Computed values

Compound & Space group & System & Functional & Remark & Result \\
\hline
beta-Si3N4 & P63/m & Ag on Si's site, net spin 4 μB at charge +1 and 3 μB at charge 0 & DD-r²SCAN & the spin is unsure & ΔQ (+1/0) 1.42 amu^½ Å; ΔR$_{max}$ between charge states +1 and 0 0.10 angstrom \\
zinc-blende SiGe & F-43m & vacancy of Si next to interstitial F, an ordered alloy, net spin 0 μB at charge +1 and 1 μB at charge 0 & r2SCAN meta-GGA & the same atoms are lower as another defect & ΔQ (+1/0) 2.99 amu^½ Å; ΔR$_{max}$ between charge states +1 and 0 0.33 angstrom \\
alpha-Al$_{2}$O$_{3}$ & - & Os$_{\mathrm{Al}}$ defect, spin state with total moment 1 μB for defect charge -4 and 2 μB for defect charge -5, metastable form of the defect at charge -4 & DD-r²SCAN & one charge is never the lowest (negative U); the same atoms are lower as another defect; an unsure charge correction & ΔQ (-4/-5) 4.30 amu^½ Å; ΔR$_{max}$ between charge states -4 and -5 0.27 angstrom \\
diamond (C) & - & Ni$_{\mathrm{C}}$ defect, N↑ − N↓ equivalent to 3 μB at q = -1 and 2 μB at q = -2 & r2SCAN meta-GGA & - & ΔQ (-1/-2) 0.92 amu^½ Å; ΔR$_{max}$ between charge states -1 and -2 0.10 angstrom \\
α-quartz SiO2 & P3221 & As on O's site, net spin 0 μB at charge +3 and 1 μB at charge +2 & r2SCAN meta-GGA & it has rearranged away from the named sites; an unsure charge correction; a lower state was found & ΔQ (+3/+2) 6.10 amu^½ Å; ΔR$_{max}$ between charge states +3 and +2 0.57 angstrom \\
monoclinic HfO$_{2}$ & P2$_{1}$/c & C$_{\mathrm{O}}$ defect, O site, CN = 3 (Hf), d$_{avg}$ = 2.08 Å, M = 0 μB (q = +4), 1 μB (q = +3), metastable at q = +4 & HSE06 hybrid DFT & it has rearranged away from the named sites & ΔQ (+4/+3) 3.01 amu^½ Å; ΔR$_{max}$ between charge states +4 and +3 0.20 angstrom \\
zinc-blende SiC & - & Va$_{\mathrm{Si}}$ defect, spin state with total moment 2 μB for defect charge 0 and 3 μB for defect charge -1, metastable form of the defect at charge 0 & DD-r²SCAN & may be a broken-symmetry spin state & ΔQ (0/-1) 0.66 amu^½ Å; ΔR$_{max}$ between charge states 0 and -1 0.05 angstrom \\
diamond cubic Si & Fd-3m & C on Si's site next to interstitial Cu, net spin 1 μB at charge 0 and 0 μB at charge -1, in a metastable form at charge 0 & r2SCAN meta-GGA & one charge is never the lowest (negative U); the pair isn't bound at some charges & ΔQ (0/-1) 11.13 amu^½ Å; ΔR$_{max}$ between charge states 0 and -1 1.21 angstrom \\
interstitial H near the interface of Al2O3 on GaN(0001) & - & 5.1 Å into the GaN from interface 2, the N face, (000-1), of GaN against Al2O3, bonded to 1 N at charge +1, bonded to 3 Ga at charge -1 & HSE06 hybrid DFT & one site in one model; this method missed its lab check; includes rebonding & ΔQ (+1/-1) 9.5 amu^½ Å \\
wurtzite GaN & P6$_{3}$mc & Sc$_{\mathrm{Ga}}$-H$_{\mathrm{i}}$ associate, N↑ − N↓ equivalent to 1 μB at q = 0 and 0 μB at q = -1 & HSE06 hybrid DFT & one charge is never the lowest (negative U); the pair isn't bound at some charges & ΔQ (0/-1) 1.94 amu^½ Å; ΔR$_{max}$ between charge states 0 and -1 0.27 angstrom \\
oxygen vacancy near the Si$_{2}$N$_{2}$O/Si(001) interface & - & 2.8 Å from interface 2 in a-Si$_{2}$N$_{2}$O, coordinated by 2 Si & HSE06 hybrid DFT & one site in one model; a metastable level; this method missed its lab check & ΔQ (+2/+1) 5.7 amu^½ Å \\
an O vacancy near the interface of amorphous HfO2 on amorphous Al2O3 & - & 1.9 Å into the amorphous Al2O3 from interface 2, at a site bonded to 3 Al + 1 Hf & HSE06 hybrid DFT & one site in one model; a nearby site is lower; a lower state of another sort isn't counted; not converged with the cell's size; a lower structure may be missing; this method missed its lab check; includes rebonding & ΔQ (+2/0) 16.4 amu^½ Å \\